First-principles data

formula; case; theory; remark; E_up − E_down per unit area [J/m^2]
a shorted capacitor of wurtzite Al0.67Sc0.33N (0001) between Ti-ended TiN(111) electrodes; 8 cation planes thick, ordered alloy with zigzag chains of the rarer cation, rock-salt TiN strained to fit the film, single domain, with In in place of all the outermost cations at its top interface; PBEsol with a finer k-mesh on r²SCAN+rVV10 geometries; "not checked against measurements; the electrode is strained by up to 5.6%; an interface reacted"; -2.09